Computed values

| crystal | functional | remark | work of separation from the relaxed surface energies of the pristine crystal [J/m²] |
|---|---|---|---|
| the (50-51) twin boundary in WC-type TaN | r2SCAN | not checked against measurements; a lower structure may exist | 4.44 |
| (10-16)[1-210] symmetric tilt grain boundary in hcp Ti | r2SCAN | not checked against measurements; r2SCAN puts another bulk phase lower | 3.41 |